Simulation summary

A gain peak (mostly the symmetric C-H stretch of CH3 bonded to Ga) in the infrared difference spectrum (after less before, reacting groups only, field normal to the surface, 20 cm-1 line width) of the step GaMe3 → GaMe2* + Me* on pristine Ir(111) slab (cell covering 1.0 square nanometres) was studied in r2SCAN+rVV10 (remark: not checked against measurements; the product may have lower forms), where its IR band strength gained per cell, quoted for a single line with the same peak height equals 9.0 km/mol.